Q: What does HISS + one-dimensional multiphonon theory with HSE06 coupling give for the hydrogen-vacancy pair (Hᵢ–Va_Zn) in wurtzite ZnO (net magnetization 1 μB (q = 0), 0 μB (q = -1)) (remark: from an extrapolated curve; near or past the s-wave limit, so it only shows fast capture; such values missed their lab check badly, and real capture can be far faster)?
A: The direct multiphonon capture cross-section at 300 K (hole capture at charge -1) is 7.2e-13 cm².

Task: estimate the r2SCAN result for an O atom (bonded to 4 In; 3.01 Å from the defect) (the higher in shift of 2 such) at an O vacancy with one H 2.9 Å away (charge -1; as H on metal; the missing O was bonded to 3 In and 1 Zn; the metals nearest to the vacant site are In at 1.9 Å, In at 2.1 Å, Zn at 2.2 Å, In at 2.2 Å and In at 3.6 Å) in amorphous 4:1:1 indium-gallium-zinc oxide (remark: not checked against measurements; a learned potential made the glass; it may ionize in a larger cell; metals trap two of the electrons, and in HSE06 such forms are almost never as stable as charge +1; without the cell's charged background, about 0.2 eV higher per unit of positive charge; with the core hole its sign may differ).
Answer: initial-state O 1s binding-energy shift (relative to its element's mean in the defect-free film) 0.16 eV and initial-state O 1s binding-energy shift (relative to the same atom without the defect) 0.10 eV

Q: What does ωB97M-V/C-PCM//B3LYP-D4 with no outer waters give for the solution-phase step [Sn(C₂H₃N₃)(H₂O)₃]²⁺ + C₂H₃N₃ → [Sn(C₂H₃N₃)₂(H₂O)₃]²⁺ (solvent: water) (ligand, in any protonation state: 1,2,4-triazole) (remark: the same calculation in ωB97M-V/SMD missed its lab check)?
A: The log10 of the binding constant at 25 °C is 5.4.

Task: estimate the r2SCAN+rVV10 result for a 5-atom Nb cluster on TiN(111), with a full layer of NH in the places of the next N (lowest heaped or upright form) (remark: an idealized termination).
Answer: shortest Nb-Nb distance within the cluster 2.17 Å, shortest distance to a surface N atom 2.08 Å, net Bader charge on the cluster 2.79 e, net Hirshfeld spin moment on the cluster 0.0 μB and adhesion energy against the free cluster frozen in this shape (positive if bound) 8.77 eV

Q: What does RPBE give for vacancy-mediated chromium diffusion on the silver sublattice in fcc Ag (path: the lowest for long-range travel) (remark: a rival form or path lies close; the same calculation in PBEsol missed its lab check)?
A: The lowest principal value of the saddle's elastic dipole less the ground state's orientation average (positive if it expands the crystal) is -0.6 eV, the middle principal value of the saddle's elastic dipole less the ground state's orientation average (positive if it expands the crystal) is 0.6 eV and the highest principal value of the saddle's elastic dipole less the ground state's orientation average (positive if it expands the crystal) is 4.5 eV.

Q: What does r2SCAN+rVV10 give for nitrogen- and chlorine-codoped monoclinic ZrO₂, space group P21/c, with N on 3.12% and Cl on 3.12% of anion sites (Zr₃₂O₆₀N₂Cl₂ periodic cell, no epitaxial constraint, relaxed lattice)?
A: The mean Born effective charge of Zr is 5.28 e, the mean Born effective charge of O is -2.66 e, the mean Born effective charge of N is -3.33 e and the mean Born effective charge of Cl is -1.27 e.

Q: What does DD-PBE0 on HSE06 geometries give for the zirconium-hafnium pair (Zr_La–Hf_La) in A-type La₂O₃ (charge +1, spin 1/2, about Cs symmetry, nucleus: O with 1 Zr at 2.07 Å and 3 La at 2.40 to 2.44 Å, 2.07 Å from the atom with the most spin, mean of 2 alike) (remark: this charge is never the stable one)?
A: The isotropic ¹⁷O hyperfine coupling a is -2.96 MHz, the axial ¹⁷O hyperfine coupling b (A∥ = a + 2b) is -4.62 MHz and the net spin on the atom (in its Voronoi cell) is 0.069 electrons.

Task: estimate the ωB97M-V//ωB97X-D3(BJ) result for gaseous Hf(NMe2)3(O2CH) (name: tris(dimethylamido)(formato)hafnium).
Answer: change in the cation's energy on relaxing from the neutral's geometry -0.78 eV

Q: What does r2SCAN+rVV10 with HSE06 band edges give for a fluorine substitutional on sulfur (F_S) in stibnite Sb₂S₃ (Wyckoff position 4c, coordinated by 3 Sb at an average distance of 2.75 Å, most favourable growth conditions, Δμ_F = -3.35 eV and Δμ_S = -0.53 eV relative to the elemental phases) (remark: not checked against measurements)?
A: The formation energy with Fermi level at valence band top (charge +1) is -0.52 eV, the formation energy with Fermi level at valence band top (charge 0) is 0.90 eV, the formation energy with Fermi level at valence band top (charge -1) is 2.18 eV and the formation energy with Fermi level in mid gap is 0.39 eV.

Task: estimate the HSE06-D3//r2SCAN+rVV10 result for aniline adsorbed on fluorinated α-Al2O3(0001), with 5.1 terminal F and 5.1 bridging F per nm² (adsorbed without dissociation, 0.73/nm²) (remark: not checked against measurements).
Answer: adsorption energy (negative if bound) -1.55 eV

Task: estimate the binary-encounter-Bethe (BEB) theory on G0W0 levels//ωB97X-D3(BJ) result for gaseous Hf(OH)3 (name: trihydroxohafnium) (remark: not checked against measurements).
Answer: peak total electron-impact ionization cross section 11.4 Å² and electron energy at the peak of the ionization cross section 80 eV

Task: estimate the r2SCAN result for a Zn atom (bonded to 4 O; 2.34 Å from the defect) at two interstitial H from a split H2 (charge 0; as one H on metal and a hydroxyl; the metals nearest to either H are In at 1.8 Å, Zn at 2.3 Å, In at 2.6 Å, In at 2.8 Å and In at 3.2 Å) in amorphous In-Zn-O with In:Zn = 5:1 (remark: such values missed their lab check; a learned potential made the glass).
Answer: quadrupole coupling C_Q of ⁶⁷Zn 19.2 MHz and field-gradient asymmetry η 0.55

Q: What does HSE06-D3(BJ)//r2SCAN+rVV10 give for the etch step (*Ge)3Ge(OH) + H2O(g) → (*Ge)2Ge(OH)2 + *GeH (H2O breaking the Ge-Ge back bond) on slab of Ge(111) whose top-layer atoms are each capped with one H (A_cell = 1.25 nm²) (remark: not checked against measurements)?
A: The adsorption energy before reaction (negative if bound) is -0.39 eV and the reaction energy (from the separated reactants to the product) is 0.77 eV.

Task: estimate the DD-PBE0 on HSE06 geometries result for a palladium substitutional on zirconium (Pd_Zr) in monoclinic ZrO₂ (charge +2, spin 1, about C1 symmetry, nucleus: O with 3 Zr at 2.06 to 2.14 Å, 4.75 Å from the atom with the most spin) (remark: a lower, rearranged state exists).
Answer: isotropic ¹⁷O hyperfine coupling a -4.19 MHz, axial ¹⁷O hyperfine coupling b (A∥ = a + 2b) -5.97 MHz and net spin on the atom (in its Voronoi cell) 0.070 electrons

Task: estimate the PW6B95-D3(BJ)//ωB97X-D3(BJ) result for the protolytic elimination of CH₄ from Al(CH₃)₂Cl + CH₃CH₂OH to form Al(CH₃CH₂O)(CH₃)Cl in the gas phase (remark: the same calculation in ωB97M-V missed its lab check on activation energies).
Answer: activation enthalpy at 298 K (from separated reactants, singlet path) -25.1 kJ/mol

Q: What does r2SCAN+rVV10 give for the reaction Si-CH3 + HBr → Si-Br + CH4 of one molecule with one Si-CH3 bond in organosilicate glass (SiCOH) in porous form (methyl:Si = 2:3, cell formula Si₂₇C₁₈O₄₅H₅₄) (at a typical Si–C linkage of 1.84 Å, target Si bonded to 3 O and 1 C, leaving C to 3 H and 1 Si, with Si–C–X angles of 110°, 111° and 112°) (remark: not checked against measurements; the glass is a bond-switching model)?
A: The energy of the molecule beside the bond before it reacts (relative to the free gas and the empty glass) is -0.39 eV.

Task: estimate the DD-PBE0 on HSE06 geometries result for a beryllium substitutional (Be_C) in cubic C (Fd3̄m) (charge 0, spin 1, about Cs symmetry, nucleus: Be with 4 C at 1.61 to 1.74 Å, part of the defect, 1.74 Å from the atom with the most spin).
Answer: isotropic ⁹Be hyperfine coupling a 2.33 MHz, axial ⁹Be hyperfine coupling b (A∥ = a + 2b) 1.81 MHz, quadrupole coupling eQVzz/h of ⁹Be -1.76 MHz and net spin on the atom (in its Voronoi cell) 0.224 electrons

Task: estimate the r2SCAN+rVV10//rev-vdW-DF2 result for NHN* → NH* + N* on Rh(100) (remark: not checked against measurements).
Answer: reaction energy (each species adsorbed separately) -1.06 eV

Q: What does r2SCAN give for a Ga atom (bonded to 4 O; 3.66 Å from the defect) at an O vacancy (charge +2; the missing O was bonded to 3 Ga; nearest metals Ga at 2.2 Å, Ga at 2.5 Å, Ga at 2.5 Å, Ga at 3.0 Å and Ga at 3.6 Å) in glassy Ga₂O₃ (remark: not checked against measurements; a learned potential made the glass; without the cell's charged background, about 0.2 eV higher per unit of positive charge; with the core hole its sign may differ)?
A: The initial-state Ga 1s binding-energy shift (relative to its element's mean in the defect-free film) is 0.27 eV and the initial-state Ga 1s binding-energy shift (relative to the same atom without the defect) is -0.04 eV.

Q: What does RPBE give for B diffusion along the Σ3 (110) twist grain boundary in bcc Mo (remark: the same calculation in r2SCAN missed its lab check)?
A: The activation energy including any defect formation (along [1-12]) is 1.58 eV, the activation energy including any defect formation (along [1-1-1]) is 1.82 eV, the activation energy in the easiest direction minus the bulk's is 0.38 eV and the activation energy in the easiest direction minus the bulk's, plus the segregation energy is -0.79 eV.

Task: estimate the r2SCAN result for interstitial H in amorphous In-Sn-Zn oxide (In:Sn:Zn = 3:1:2) (mean over sites, Fermi level at the conduction band minimum, against ½H2) (remark: a learned potential made the glass; not checked against measurements).
Answer: formation energy (charge +1) -1.25 eV and formation energy (charge -1, counting only the hydride at -1) 1.46 eV

Q: What does optB88-vdW//rev-vdW-DF2 give for the reaction Pt(CH3)2(Cp)* → Pt(CH3)2* + (Cp)* on Pt(111) (remark: this method puts whole depositions too far uphill; an adsorbate's ring lies on the surface, and has nearly left its metal)?
A: The reaction energy (each species adsorbed separately) is -0.38 eV.

Task: estimate the HSE06 result for interstitial Cr in zinc-blende GeSi (F-43m) (ordered model, charge +1, 5 unpaired electrons).
Answer: on-site force constant of Cr (in any direction) 5.3 eV/Å²

Q: What does PBEsol on r2SCAN geometries give for indium diffusion via vacancies in cubic RhAl (Pm3̄m) (substitutional on the Rh site, paired with V_Rh) (remark: not checked against measurements; an upper bound; activation energies built on it missed their lab check)?
A: The migration barrier (in all three dimensions) is 3.43 eV and the top of the highest hop in which the guest moves (above the lowest guest-vacancy pair) is 1.03 eV.

Q: What does r2SCAN give for an In atom (bonded to 6 O; 3.51 Å from the defect) at an O vacancy (charge +2; the missing O was bonded to 2 In and 1 Ga; nearest metals Ga at 2.2 Å, In at 2.5 Å, Ga at 2.5 Å, In at 2.9 Å and In at 3.5 Å) in amorphous In-Ga-O with In:Ga = 1:2 (remark: such values missed their lab check, which had only other elements; a learned potential made the glass)?
A: The quadrupole coupling C_Q of ¹¹⁵In is -118 MHz and the field-gradient asymmetry η is 0.70.

Q: What does r2SCAN+rVV10 give for a short-circuited TiN(111)/HfO₂(001)/TiN(111) capacitor with a polar Pca2_1 film and Ti-terminated electrodes (8 cation planes thick, rock-salt TiN strained to fit the film, abrupt single-domain model, polarization counted from cubic fluorite, with 1/2 O removed and 1/2 F added for each outermost cation at its top interface) (remark: not checked against measurements)?
A: The difference between the polarities in the two interfaces' mean electron barrier (polarized up minus down) is -0.28 eV, the energy difference between the polarities (polarized up minus down) is -0.20 J/m² and the voltage on the top electrode that makes both polarities equally stable (to first order) is 0.19 V.

Q: What does r2SCAN give for missing O atom with H added, near the boundary of amorphous HfO₂ on amorphous Al₂O₃ (at a depth of 0.9 Å in amorphous HfO₂ from interface 1) (remark: one site in one model; shallow levels aren't counted; the passivant doesn't stay bonded at the defect; includes a wider rearrangement of the stack; its depth differs with its charge)?
A: The stable charge with the Fermi level at the VBM of amorphous HfO2 is 3 e and the stable charge with the Fermi level at the CBM of amorphous HfO2 is -1 e.

Task: estimate the r2SCAN molecular dynamics result for a recoiling B atom in BN (hexagonal BN structure, bonded to 3 N, 192-atom cell at 0 K, at r2SCAN+rVV10's lattice, kicked about 3° off [10-10], 59° from pointing at a bonded neighbour, on a line that passes 0.1 Å from the N atom 2.9 Å ahead).
Answer: farthest excursion of the struck atom (after a recoil of 11.9 eV) 1.44 Å, farthest excursion of the struck atom (after a recoil of 14.3 eV) 1.58 Å, farthest excursion of the struck atom (after a recoil of 17.2 eV) 1.70 Å, farthest excursion of the struck atom (after a recoil of 20.6 eV) 1.79 Å, farthest excursion of the struck atom (after a recoil of 24.8 eV) 1.88 Å and farthest excursion of the struck atom (after a recoil of 29.7 eV) 1.96 Å

Q: What does CCSD(T)//ωB97X-D3(BJ) give for the gas-phase dissociative electron attachment e⁻ + NbCl5(AsH3) → NbCl4(AsH3)⁻ + Cl (remark: not checked against measurements; a large triples correction)?
A: The thermochemical threshold energy at 0 K is 0.36 eV.

Q: What does r2SCAN give for a nitrogen substitutional on oxygen (N_O) in zircon-type ZrSiO₄ (N↑ − N↓ equivalent to 1 μB at q = +2 and 0 μB at q = +1, higher-lying local minimum at q = +1) (remark: one charge is never the lowest (negative U); the same atoms are lower as another defect; this method missed its lab check)?
A: The transition level above valence band (+2/+1) is 0.67 eV and the transition level below conduction band (+2/+1) is 4.56 eV.

Task: estimate the ωB97X-D3(BJ) result for the gas-phase insertion GeH4 + SiHCl → GeH3SiH2Cl.
Answer: activation entropy at 298 K and 1 bar (from separated reactants, singlet path) -135.4 J/(mol K) and zero-point contribution to the activation enthalpy (from separated reactants, singlet path) 5.4 kJ/mol

Task: estimate the r2SCAN result for an O atom (bonded to 4 In at 2.09 to 2.35 Å) (the higher in coupling of 2 such) in amorphous In-Zn-O with In:Zn = 2:1 (no defects, quench #7) (remark: such values missed their lab check; a learned potential made the glass).
Answer: quadrupole coupling C_Q of ¹⁷O 2.31 MHz and field-gradient asymmetry η 0.84